Calculated properties

PBEsol predicts that MgCd2ZnSe4 (P3m1) has a hole effective mass (harmonic mean over directions) of 0.274 m_0.

PBE gives Ga3PAs2 (P3m1) a hole effective mass (harmonic mean over directions) of 0.107 m_0.